Simulation summary

compound  space group  case  functional  me* [m_0]
Ag2In2S3Te  C2  -  HSE06  0.14
CH3F2NOS  P-1  at 1 GPa  LDA  1.79